compound  symmetry  system  functional  result  observed
HfSiO4  Cmmm, #65  -  revPBE  enthalpy of formation -2.64 eV per atom  HfSiO4 (hafnon (zircon structure), I41/amd): formation enthalpy -2050.6 kJ/mol (298 K, drop solution calorimetry)
MoTi2S4Se2  -  sheet, keeping the W2MoS4Se2 lattice  PW91  density of states N(E) averaged over approximately EF ± 0.2 eV 0.563 states/eV per atom  -
Zn3SnO4  P3m1, #156  -  MACE-MPA-0 (machine-learned potential)  volume per atom 13.8 Å^3/atom  -
CdMg4O5  I-4m2  -2.4% biaxial strain in the (001) plane  SCAN  electron effective mass m* 0.42 m_0  -